Relaxed structures from a DFT study of interstitial F at the perfect 60° dislocation in Si (Fd-3m)

They can include metastable forms and reference structures, such as a clean host or a free molecule. Learned potentials proposed many of the starting structures, and made any amorphous part.

The defect in the dipole's cell (FSi576, charge -1), relaxed in r2SCAN:
577
Lattice="18.2425 -18.9558 -1.0481 21.6862 18.9558 0.6063 0 0 15.3992" pbc="T T T"
Si 23.8 -0.401 -0.21
Si 25.933 0.435 -0.239
Si 17.627 -2.762 -0.064
Si 19.821 -16.2 0.014
Si 22.107 -15.401 0.025
Si 22.26 -5.924 0.047
Si 15.479 -3.6 0.006
Si 22.109 -3.558 -0.039
Si 24.315 -2.733 -0.018
Si 15.455 -15.443 0.079
Si 15.625 -13.092 0.142
Si 22.273 -13.032 0.074
Si 17.832 -12.256 0.094
Si 24.547 -12.268 0.113
Si 17.886 -9.896 0.109
Si 24.595 -9.873 0.109
Si 20.098 -9.088 0.084
Si 13.5 -6.838 0.147
Si 20.049 -6.724 0.05
Si 26.845 -6.644 0.122
Si 15.641 -5.953 0.088
Si 29.097 -3.298 0.14
Si 11.301 -3.181 0.143
Si 13.538 -9.157 0.178
Si 26.85 -9.07 0.167
Si 29.096 -5.75 0.186
Si 11.34 -9.891 0.347
Si 10.895 -0.933 0.332
Si 31.533 -2.627 0.364
Si 9.129 -6.145 0.484
Si 38.803 -0.425 0.515
Si 6.914 -6.786 0.606
Si 9.146 -3.859 0.589
Si 32.12 -0.302 0.564
Si 34.433 0.384 0.559
Si 34.916 2.715 0.749
Si 4.993 -2.746 0.758
Si 30.781 3.821 0.909
Si 33.021 6.758 0.887
Si 5.438 -0.411 0.972
Si 7.712 0.31 1.04
Si 1.151 0.412 0.976
Si 28.995 0.953 0.956
Si 30.809 6.107 1.004
Si 8.401 2.62 1.135
Si 28.598 9.864 1.142
Si 28.607 3.177 1.287
Si 10.842 3.291 1.341
Si 10.842 5.746 1.296
Si 26.439 6.817 1.331
Si 13.088 9.064 1.315
Si 26.397 9.135 1.306
Si 17.677 5.912 1.429
Si 24.297 5.934 1.386
Si 13.094 6.638 1.358
Si 19.889 6.709 1.426
Si 19.837 9.072 1.4
Si 15.345 9.863 1.374
Si 22.049 9.877 1.374
Si 22.097 12.237 1.397
Si 15.391 12.258 1.376
Si 17.666 13.021 1.416
Si 24.303 13.069 1.35
Si 24.459 15.42 1.421
Si 15.622 2.725 1.491
Si 22.31 2.748 1.528
Si 17.831 3.546 1.508
Si 24.461 3.581 1.457
Si 17.834 15.39 1.468
Si 20.12 16.188 1.479
Si 13.976 -0.459 1.673
Si 20.54 -0.412 1.719
Si 27.176 -0.263 1.68
Si 16.114 0.387 1.659
Si 22.716 0.406 1.719
Si 18.754 -15.399 1.95
Si 18.758 -3.57 1.877
Si 25.558 -3.483 1.937
Si 14.377 -2.81 1.926
Si 20.942 -2.76 1.864
Si 16.518 -16.239 1.974
Si 18.928 -13.039 2.006
Si 21.167 -12.236 1.999
Si 21.221 -9.868 2.007
Si 16.788 -9.107 2.039
Si 23.459 -9.075 2.023
Si 16.736 -6.751 2.013
Si 23.426 -6.694 1.984
Si 18.921 -5.931 1.967
Si 25.66 -5.871 2.022
Si 12.366 -3.911 2.047
Si 27.795 -2.574 1.992
Si 14.555 -12.283 2.075
Si 14.603 -9.942 2.099
Si 27.976 -9.916 2.111
Si 30.232 -6.61 2.137
Si 12.436 -6.193 2.124
Si 10.236 -9.169 2.308
Si 32.524 -5.876 2.25
Si 32.645 -3.491 2.294
Si 10.231 -6.868 2.369
Si 34.993 -2.76 2.353
Si 35.516 -0.43 2.443
Si 30.932 0.613 2.441
Si 8.127 -2.952 2.549
Si 37.78 0.378 2.456
Si 5.866 -5.964 2.554
Si 5.94 -3.637 2.651
Si 33.89 3.562 2.69
Si 10.848 -0.901 2.777
Si 31.677 2.852 2.778
Si 34.033 5.903 2.782
Si 2.192 -0.396 2.903
Si 4.48 0.406 2.94
Si 8.571 -0.67 2.961
Si 4.953 2.744 2.998
Si 29.718 6.819 2.976
Si 29.697 9.123 3.037
Si 7.299 3.467 3.062
Si 7.421 5.859 3.094
Si 27.555 6.032 3.231
Si 9.709 6.603 3.197
Si 11.964 9.91 3.221
Si 25.309 9.936 3.224
Si 12.149 2.625 3.321
Si 14.286 5.878 3.303
Si 16.521 6.692 3.341
Si 23.192 6.726 3.31
Si 16.482 9.072 3.309
Si 23.137 9.081 3.292
Si 18.722 9.86 3.325
Si 18.773 12.229 3.338
Si 25.345 12.262 3.26
Si 21.014 13.03 3.333
Si 25.559 2.795 3.4
Si 14.396 3.495 3.38
Si 21.176 3.557 3.435
Si 27.654 3.703 3.351
Si 21.008 5.916 3.356
Si 21.191 15.391 3.394
Si 23.435 16.222 3.374
F 29.65 0.116 3.463
Si 12.691 0.305 3.501
Si 18.993 2.747 3.453
Si 17.222 -0.424 3.626
Si 19.385 0.4 3.615
Si 26.115 0.491 3.64
Si 23.944 -0.382 3.663
Si 22.117 -3.549 3.809
Si 17.636 -2.768 3.792
Si 24.332 -2.731 3.83
Si 19.82 -16.195 3.865
Si 15.467 -15.429 3.908
Si 22.103 -15.393 3.874
Si 22.272 -13.026 3.922
Si 17.84 -12.251 3.939
Si 20.102 -9.083 3.93
Si 20.054 -6.718 3.896
Si 15.64 -5.96 3.942
Si 22.267 -5.917 3.894
Si 15.49 -3.604 3.851
Si 11.223 -3.002 3.857
Si 15.631 -13.078 3.977
Si 24.546 -12.262 3.959
Si 17.89 -9.891 3.957
Si 24.597 -9.868 3.956
Si 26.853 -9.065 4.015
Si 26.85 -6.637 3.968
Si 29.1 -5.736 4.03
Si 29.112 -3.278 3.975
Si 13.541 -9.188 4.057
Si 13.513 -6.878 4.051
Si 11.337 -9.913 4.2
Si 31.557 -2.618 4.215
Si 32.216 -0.294 4.244
Si 9.138 -6.1 4.321
Si 6.924 -6.76 4.446
Si 9.138 -3.801 4.413
Si 38.809 -0.43 4.375
Si 34.499 0.399 4.372
Si 5.017 -2.747 4.624
Si 34.93 2.734 4.571
Si 33.01 6.733 4.741
Si 1.136 0.419 4.823
Si 30.799 3.78 4.776
Si 5.538 -0.422 4.862
Si 30.796 6.077 4.869
Si 7.882 0.289 4.978
Si 8.433 2.627 4.995
Si 28.601 9.887 4.984
Si 10.848 5.75 5.149
Si 26.429 6.851 5.119
Si 26.395 9.163 5.123
Si 10.857 3.299 5.199
Si 24.298 5.941 5.23
Si 13.098 6.64 5.209
Si 13.089 9.065 5.165
Si 15.346 9.862 5.227
Si 22.049 9.878 5.224
Si 22.098 12.239 5.248
Si 15.394 12.253 5.231
Si 24.308 13.067 5.21
Si 15.611 2.725 5.338
Si 28.719 2.968 5.319
Si 24.45 3.586 5.313
Si 17.673 5.908 5.28
Si 19.886 6.706 5.278
Si 19.836 9.072 5.25
Si 17.668 13.017 5.268
Si 17.838 15.383 5.32
Si 24.474 15.421 5.284
Si 20.12 16.185 5.33
Si 22.303 2.754 5.372
Si 17.826 3.54 5.357
Si 13.843 -0.504 5.495
Si 20.557 -0.412 5.546
Si 16.009 0.376 5.492
Si 22.722 0.41 5.531
Si 18.764 -3.57 5.73
Si 20.947 -2.76 5.712
Si 27.27 -0.301 5.653
Si 16.507 -16.233 5.821
Si 18.75 -15.402 5.802
Si 23.422 -6.699 5.834
Si 18.932 -5.929 5.817
Si 12.294 -3.742 5.81
Si 25.553 -3.497 5.788
Si 14.379 -2.813 5.763
Si 27.801 -2.622 5.846
Si 18.925 -13.041 5.856
Si 14.593 -12.278 5.928
Si 21.165 -12.239 5.851
Si 21.219 -9.87 5.857
Si 16.801 -9.097 5.889
Si 23.458 -9.08 5.873
Si 16.748 -6.742 5.863
Si 12.388 -6.068 5.94
Si 25.657 -5.881 5.872
Si 14.63 -9.953 5.958
Si 27.977 -9.911 5.96
Si 30.233 -6.605 5.983
Si 10.239 -9.15 6.147
Si 32.526 -5.876 6.104
Si 32.653 -3.489 6.139
Si 10.222 -6.847 6.207
Si 34.998 -2.759 6.205
Si 31.423 0.634 6.236
Si 35.513 -0.429 6.292
Si 37.782 0.38 6.315
Si 5.883 -5.959 6.408
Si 8.188 -2.952 6.422
Si 29.135 0.867 6.397
Si 5.984 -3.628 6.514
Si 34.001 3.619 6.544
Si 31.817 2.926 6.639
Si 34.073 5.945 6.635
Si 2.172 -0.391 6.735
Si 4.441 0.418 6.75
Si 4.952 2.75 6.84
Si 29.706 6.846 6.818
Si 8.77 -0.727 6.918
Si 7.299 3.482 6.902
Si 7.419 5.869 6.939
Si 29.699 9.146 6.879
Si 27.501 6.168 7.049
Si 9.709 6.609 7.045
Si 27.572 3.884 7.116
Si 23.142 9.085 7.141
Si 11.965 9.914 7.07
Si 25.326 9.913 7.079
Si 25.362 12.25 7.113
Si 12.151 2.593 7.179
Si 25.557 2.794 7.242
Si 14.391 3.484 7.233
Si 14.282 5.87 7.155
Si 21.014 5.916 7.206
Si 16.517 6.687 7.192
Si 23.199 6.731 7.159
Si 16.481 9.066 7.159
Si 18.719 9.857 7.175
Si 18.771 12.225 7.19
Si 21.01 13.027 7.183
Si 21.184 15.387 7.243
Si 23.42 16.227 7.217
Si 18.994 2.747 7.302
Si 21.178 3.555 7.286
Si 17.22 -0.419 7.438
Si 12.751 0.278 7.423
Si 19.396 0.399 7.441
Si 23.828 -0.397 7.501
Si 25.97 0.444 7.477
Si 17.628 -2.762 7.635
Si 19.823 -16.199 7.717
Si 22.108 -15.4 7.727
Si 20.051 -6.721 7.749
Si 22.263 -5.922 7.746
Si 15.479 -3.599 7.705
Si 22.111 -3.557 7.659
Si 24.32 -2.734 7.676
Si 15.481 -15.434 7.775
Si 15.636 -13.083 7.84
Si 22.274 -13.032 7.774
Si 17.841 -12.251 7.792
Si 24.548 -12.267 7.812
Si 17.891 -9.891 7.808
Si 24.596 -9.872 7.808
Si 20.102 -9.085 7.782
Si 13.501 -6.836 7.846
Si 26.847 -6.642 7.819
Si 15.642 -5.952 7.787
Si 29.102 -3.294 7.833
Si 11.3 -3.181 7.842
Si 13.54 -9.154 7.877
Si 26.852 -9.069 7.866
Si 29.1 -5.749 7.884
Si 11.34 -9.885 8.044
Si 10.893 -0.933 8.03
Si 31.548 -2.626 8.058
Si 9.129 -6.144 8.182
Si 38.818 -0.428 8.235
Si 32.234 -0.313 8.183
Si 34.513 0.395 8.238
Si 6.914 -6.783 8.304
Si 9.146 -3.858 8.288
Si 34.949 2.732 8.439
Si 4.992 -2.746 8.458
Si 30.798 3.838 8.594
Si 33.024 6.765 8.583
Si 5.436 -0.41 8.673
Si 7.711 0.31 8.741
Si 1.16 0.412 8.687
Si 30.809 6.123 8.702
Si 29.06 0.911 8.843
Si 8.4 2.62 8.835
Si 28.596 9.867 8.84
Si 28.639 3.159 9.018
Si 10.842 3.291 9.04
Si 10.841 5.745 8.995
Si 26.432 6.826 9.02
Si 13.088 9.063 9.013
Si 26.394 9.142 9
Si 24.302 13.072 9.047
Si 17.676 5.912 9.127
Si 24.293 5.938 9.085
Si 13.094 6.636 9.057
Si 19.887 6.71 9.124
Si 19.836 9.073 9.098
Si 15.347 9.857 9.078
Si 22.048 9.879 9.072
Si 15.395 12.249 9.081
Si 22.097 12.239 9.096
Si 17.668 13.017 9.12
Si 24.458 15.423 9.12
Si 15.62 2.725 9.189
Si 22.303 2.75 9.228
Si 17.828 3.546 9.205
Si 24.452 3.584 9.158
Si 17.839 15.385 9.175
Si 20.124 16.186 9.185
Si 13.975 -0.459 9.37
Si 20.534 -0.413 9.413
Si 27.185 -0.288 9.43
Si 16.112 0.388 9.355
Si 22.708 0.407 9.413
Si 18.758 -3.568 9.576
Si 25.547 -3.492 9.637
Si 14.377 -2.809 9.625
Si 20.942 -2.76 9.562
Si 16.519 -16.239 9.68
Si 18.755 -15.4 9.654
Si 18.928 -13.039 9.707
Si 21.167 -12.237 9.7
Si 21.22 -9.869 9.707
Si 16.794 -9.1 9.739
Si 23.458 -9.078 9.722
Si 16.739 -6.746 9.712
Si 23.422 -6.697 9.683
Si 18.923 -5.929 9.666
Si 25.656 -5.878 9.72
Si 12.366 -3.91 9.746
Si 27.788 -2.601 9.692
Si 14.573 -12.265 9.773
Si 14.611 -9.928 9.798
Si 27.975 -9.918 9.81
Si 30.231 -6.615 9.835
Si 12.436 -6.192 9.824
Si 32.522 -5.879 9.95
Si 10.237 -9.165 10.008
Si 32.64 -3.492 9.991
Si 31.166 0.707 10.003
Si 10.231 -6.865 10.068
Si 34.989 -2.762 10.057
Si 8.128 -2.952 10.248
Si 35.503 -0.43 10.16
Si 37.773 0.379 10.169
Si 5.866 -5.963 10.254
Si 5.941 -3.637 10.351
Si 33.952 3.609 10.381
Si 10.849 -0.9 10.475
Si 31.746 2.938 10.469
Si 34.053 5.94 10.48
Si 2.196 -0.398 10.612
Si 4.482 0.406 10.645
Si 8.571 -0.67 10.66
Si 4.952 2.744 10.7
Si 29.715 6.827 10.676
Si 29.697 9.13 10.736
Si 7.299 3.466 10.762
Si 7.42 5.858 10.794
Si 27.541 6.064 10.924
Si 9.709 6.602 10.897
Si 11.964 9.906 10.92
Si 25.305 9.944 10.918
Si 12.149 2.624 11.02
Si 27.63 3.744 11.032
Si 14.286 5.877 11.003
Si 16.522 6.689 11.043
Si 23.188 6.73 11.008
Si 16.484 9.068 11.011
Si 23.135 9.084 10.99
Si 18.722 9.858 11.026
Si 18.775 12.227 11.041
Si 25.344 12.267 10.957
Si 21.016 13.028 11.035
Si 25.551 2.799 11.097
Si 14.396 3.494 11.08
Si 21.169 3.561 11.133
Si 21.004 5.919 11.054
Si 21.193 15.389 11.099
Si 23.436 16.221 11.077
Si 12.691 0.305 11.2
Si 18.988 2.748 11.151
Si 17.217 -0.425 11.322
Si 19.378 0.4 11.309
Si 26.072 0.484 11.345
Si 23.909 -0.388 11.36
Si 22.11 -3.553 11.509
Si 17.635 -2.767 11.492
Si 24.324 -2.735 11.531
Si 19.817 -16.197 11.569
Si 15.459 -15.436 11.612
Si 22.101 -15.394 11.577
Si 22.27 -13.028 11.624
Si 17.837 -12.254 11.64
Si 20.1 -9.085 11.631
Si 20.051 -6.72 11.596
Si 15.641 -5.958 11.642
Si 22.263 -5.921 11.595
Si 15.489 -3.603 11.55
Si 11.223 -3.001 11.557
Si 15.626 -13.081 11.679
Si 24.544 -12.265 11.66
Si 17.888 -9.893 11.657
Si 24.593 -9.872 11.656
Si 26.849 -9.072 11.715
Si 26.84 -6.646 11.669
Si 29.092 -5.758 11.73
Si 29.082 -3.307 11.677
Si 13.544 -9.185 11.757
Si 13.514 -6.875 11.751
Si 11.338 -9.907 11.901
Si 31.508 -2.638 11.899
Si 32.056 -0.301 11.949
Si 9.139 -6.099 12.021
Si 34.399 0.404 12.048
Si 6.925 -6.759 12.147
Si 9.138 -3.8 12.113
Si 38.797 -0.429 12.087
Si 5.019 -2.748 12.324
Si 34.915 2.731 12.275
Si 33.015 6.742 12.442
Si 1.129 0.418 12.528
Si 30.801 3.791 12.475
Si 5.543 -0.423 12.563
Si 30.801 6.086 12.565
Si 7.885 0.289 12.678
Si 8.434 2.626 12.695
Si 28.601 9.888 12.686
Si 10.848 5.75 12.849
Si 26.415 6.874 12.813
Si 26.389 9.18 12.819
Si 10.858 3.299 12.899
Si 24.293 5.945 12.927
Si 13.099 6.638 12.909
Si 13.089 9.064 12.865
Si 15.346 9.861 12.926
Si 22.05 9.877 12.925
Si 22.1 12.237 12.95
Si 15.393 12.253 12.93
Si 24.31 13.064 12.911
Si 15.61 2.725 13.038
Si 28.692 3.03 12.978
Si 24.441 3.591 13.009
Si 17.674 5.906 12.981
Si 19.887 6.706 12.979
Si 19.837 9.071 12.951
Si 17.667 13.018 12.969
Si 17.832 15.385 13.025
Si 24.477 15.418 12.985
Si 20.116 16.185 13.032
Si 22.294 2.757 13.068
Si 17.826 3.539 13.059
Si 13.844 -0.504 13.195
Si 20.539 -0.414 13.242
Si 16.009 0.376 13.193
Si 22.697 0.413 13.227
Si 27.209 -0.324 13.327
Si 18.762 -3.573 13.43
Si 20.943 -2.76 13.413
Si 16.492 -16.236 13.526
Si 18.739 -15.405 13.503
Si 23.417 -6.704 13.535
Si 18.929 -5.932 13.518
Si 12.294 -3.742 13.51
Si 25.54 -3.503 13.492
Si 14.38 -2.813 13.463
Si 27.786 -2.633 13.55
Si 18.919 -13.044 13.558
Si 14.585 -12.285 13.629
Si 21.161 -12.242 13.551
Si 21.215 -9.873 13.558
Si 16.797 -9.1 13.59
Si 23.454 -9.084 13.573
Si 16.746 -6.745 13.563
Si 12.388 -6.068 13.641
Si 25.651 -5.887 13.574
Si 14.626 -9.958 13.659
Si 27.975 -9.913 13.66
Si 30.229 -6.609 13.685
Si 10.24 -9.151 13.85
Si 32.518 -5.867 13.795
Si 32.633 -3.476 13.838
Si 10.222 -6.847 13.908
Si 34.978 -2.754 13.901
Si 35.428 -0.414 13.989
Si 37.729 0.384 14.005
Si 31.333 0.634 13.968
Si 29.042 0.92 13.983
Si 5.884 -5.96 14.109
Si 8.189 -2.952 14.122
Si 5.985 -3.629 14.215
Si 33.979 3.607 14.248
Si 31.789 2.92 14.344
Si 34.065 5.936 14.337
Si 2.175 -0.394 14.433
Si 4.444 0.417 14.449
Si 4.952 2.749 14.539
Si 29.706 6.84 14.52
Si 8.772 -0.728 14.619
Si 7.3 3.481 14.602
Si 7.419 5.868 14.639
Si 29.701 9.141 14.579
Si 27.488 6.196 14.738
Si 9.709 6.608 14.745
Si 27.545 3.92 14.797
Si 23.143 9.083 14.843
Si 11.964 9.911 14.769
Si 25.327 9.912 14.784
Si 25.363 12.248 14.816
Si 12.152 2.593 14.879
Si 25.55 2.791 14.927
Si 14.393 3.484 14.934
Si 14.283 5.87 14.856
Si 21.015 5.915 14.907
Si 16.517 6.687 14.892
Si 23.2 6.73 14.861
Si 16.481 9.067 14.859
Si 18.719 9.857 14.875
Si 18.771 12.224 14.89
Si 21.011 13.025 14.883
Si 21.185 15.386 14.942
Si 23.422 16.225 14.917
Si 18.996 2.746 15.003
Si 21.179 3.555 14.988
Si 17.22 -0.42 15.141
Si 12.753 0.278 15.124
Si 19.396 0.399 15.145
